{"formula": "hydrogen-terminated Ge(111) surface", "case": "reaction SiHCl3(g) + H* → SiHCl2* + HCl(g) (exchange with a surface group; the two bonds swap partners) at a surface Ge atom, surface supercell of 1.25 nm²", "xc": "rev-vdW-DF2//r2SCAN+rVV10", "remark": "not checked against measurements", "activation barrier (from the adsorbed state) [eV]": 1.86, "transition-state energy (relative to the separated reactants) [eV]": 1.62, "reverse barrier (from the adsorbed products) [eV]": 1.41, "overall barrier (largest rise from any state to a later one, desorption included) [eV]": 1.86}
{"formula": "a-InGaZnO₄ at a low density of 4.75 g/cm³", "case": "H atom (neighbours Zn at 1.71 Å (which has 4 O), In at 1.81 Å (4 O); nearest O at 2.57 and 2.68 Å) at interstitial H (charge -1; as H on metal; nearest metals Zn at 1.7 Å, In at 1.8 Å, Zn at 2.9 Å, In at 3.2 Å and Ga at 3.3 Å)", "xc": "LAK on r2SCAN geometries", "remark": "such values missed their lab check, which had only other elements; a learned potential made the glass; usually not the lowest form at this charge", "quadrupole coupling C_Q of ²H [MHz]": 0.063, "field-gradient asymmetry η": 0.35}
{"formula": "gaseous Ru(MeCp)2", "case": "name: bis(methylcyclopentadienyl)ruthenium", "xc": "ωB97X-D3(BJ)", "Hirshfeld charge on the Ru atom [e]": 0.30, "Hirshfeld charge on each methylcyclopentadienyl ligand [e]": -0.15}
{"formula": "cleavage of the Si–O bond by aqueous OH⁻ in the Si(OH)F₂-OSi(OH)₃ cluster model of SiO₂", "case": "3 additional explicit water molecules, 1 M etchant, associative mechanism", "xc": "ωB97M-V/SMD//B3LYP-D4", "remark": "this method missed its lab check; the change with temperature is unreliable", "Gibbs energy barrier at 80 °C (largest rise from the reactants or any minimum reached first) [kJ/mol]": 59.3, "log10 of the Eyring rate per bond in s⁻¹ (80 °C, 1 mol/L of etchant)": 4.1}
{"formula": "OsAl", "sg": "#221", "case": "chlorine trapped by the aluminum vacancy, Cl coordination: 4 Al + 3 Os, one Os shifted from Os site to Al site, includes vacancy creation, reference states: gaseous Cl₂ for Cl, pure element for removed Al", "xc": "r2SCAN+rVV10 on rescaled r2SCAN geometries", "remark": "not checked against measurements", "solution energy (without zero-point energy) [eV]": 4.48, "solution energy (with zero-point energy from r2SCAN) [eV]": 4.49}
{"formula": "beta-trisilicon tetranitride", "case": "point defect Hg_Si, global-minimum configuration found for each charge state", "xc": "r2SCAN", "remark": "the supercell may bias an open shell's anisotropy; not checked against measurements", "lowest principal value of the elastic dipole (positive if it expands the crystal) (charge 0) [eV]": 17.3, "middle principal value of the elastic dipole (positive if it expands the crystal) (charge 0) [eV]": 26.8, "highest principal value of the elastic dipole (positive if it expands the crystal) (charge 0) [eV]": 31.6}
{"formula": "sapphire (aluminium oxide)", "case": "point defect Ta_Al, global-minimum configuration found for each charge state", "xc": "DD-r2SCAN", "remark": "not checked against measurements", "relaxation volume (charge 0) [Å³]": 10.7}
{"formula": "elementary step SiClN(C(CH₃)(NCH₃))(CH₃)* → SiCl* + Me-amd* on CoSi(100) with mixed Co/Si termination", "case": "Me-amd: N,N'-dimethylacetamidinate", "xc": "optB88-vdW//rev-vdW-DF2", "remark": "not checked against measurements", "reaction energy (each species adsorbed separately) [eV]": -0.35}
{"formula": "anatase TiO₂(001) with 4.7 terminal OH nm⁻², after Br substitution of 3.1 OH nm⁻²", "case": "cell area 1.28 nm²", "xc": "r2SCAN+rVV10", "number of broken back bonds in the cell": 0.0}
{"formula": "gas-phase DEA channel BH₃(thf) + e⁻ → BH₂(thf)⁻ (weakly bound fragment complex) + H", "case": "thf: tetrahydrofuran", "xc": "B2GP-PLYP-D3(BJ)//ωB97X-D3(BJ)", "remark": "not checked against measurements; a ground state's spin is unsure", "thermochemical threshold energy at 0 K [eV]": 4.81}
{"formula": "Ru4/Rh(111)", "case": "non-reacted adsorption configuration", "xc": "r2SCAN+rVV10", "remark": "this method missed its lab check; the slab's magnetism may be an artefact; its magnetic state differs between methods", "energy of the heaped or upright form less the flat-lying form [eV]": 1.38}
{"formula": "wurtzite-type Al₀.₇₅Sc₀.₂₅N with lanthanum substituted on 16.7% of the cation sites", "case": "(0001) film with εxx = εyy = +2% in the film plane, one Al₂₈Sc₁₂La₈N₄₈ SQS supercell, all dipoles reversed together via the layered hexagonal structure", "xc": "r2SCAN+rVV10", "mean travel of the anions relative to the cations [Å]": 0.994, "effective charge of an anion over its travel [e]": -3.04}
{"formula": "clean Cu(111) surface", "case": "reaction CH3S* + H2 → MeSH + H* at a full inhibitor layer of methanethiol (bound by MeSH → CH3S* + ½ H2; 6.1 per nm²), 1.48 nm² supercell, gas pressure 10 Pa", "xc": "transition-state theory on optB88-vdW//r2SCAN+rVV10", "remark": "r2SCAN+rVV10 missed its lab check on layers' densities and losses; a higher saddle may lie on the way", "log10 of the net rate per site in s⁻¹, ignoring competing reactions (150 °C)": -8.9, "log10 of the net rate per site in s⁻¹, ignoring competing reactions (250 °C)": -6.7, "log10 of the net rate per site in s⁻¹, ignoring competing reactions (350 °C)": -5.2, "log10 of the net rate per site in s⁻¹, ignoring competing reactions (450 °C)": -4.1}
{"formula": "bare Pt(111)", "case": "one impact of a neutral 6.8 eV Xe atom, incident at 45° from the normal, on a line that passes 1.53 Å from Pt at the top and 1.54 Å from Pt at the top, slab at 0 K, depths below the host's highest atom, negative above it", "xc": "r2SCAN molecular dynamics", "remark": "one trajectory, not a mean", "kinetic energy of the slab (at 393.9 fs) [eV]": 1.12}
{"formula": "a-InZnO (In:Zn = 1:3)", "case": "In atom (bonded to 5 O; 3.87 Å from the defect) at an O vacancy holding one H (charge -1; as H on metal; the missing O was bonded to 2 In and 2 Zn; nearest metals Zn at 1.8 Å, In at 2.0 Å, In at 2.3 Å, Zn at 2.4 Å and Zn at 3.3 Å)", "xc": "r2SCAN", "remark": "such values missed their lab check, which had only other elements; a learned potential made the glass; it may ionize in a larger cell; metals trap two of the electrons, and in HSE06 such forms are almost never as stable as charge +1", "quadrupole coupling C_Q of ¹¹⁵In [MHz]": 84, "field-gradient asymmetry η": 0.46}
{"formula": "HF adsorbed on Al-terminated Al3Ta(110)", "xc": "r2SCAN+rVV10//rev-vdW-DF2", "remark": "the same calculation in rev-vdW-DF2 missed its lab check", "adsorption energy (negative if bound) [eV]": -0.31}